Computed values

r2SCAN on HSE06 geometries run on 4H-SiC [P63mc], Be on Si's site next to Ga on Si's site, 4H polytype, charge 0, spin 1/2, on the hexagonal site of Si and the hexagonal site of Si, about C1 symmetry, nucleus: Si with 4 C at 1.85 to 1.91 Å, 1.85 Å from the atom with the most spin (remark: not fully relaxed; probably depends on the cell's size; the isotropic part lacks core polarization) finished: ²⁹Si a_iso = 10.8 MHz, anisotropic ²⁹Si hyperfine constant b (A∥ = a + 2b) = -0.66 MHz
PBEsol on HSE06 geometries run on diamond cubic silicon [#227], nearest-neighbor Ga(Si)–Au(Si) pair, charge 0, spin 1, about C3v symmetry, nucleus: Si with 4 Si at 2.36 to 2.37 Å, 5.82 Å from the atom with the most spin, mean of 3 alike (remark: the ground state is unsure; the isotropic part lacks core polarization) finished: ²⁹Si a_iso = -5.09 MHz, anisotropic ²⁹Si hyperfine constant b (A∥ = a + 2b) = -1.36 MHz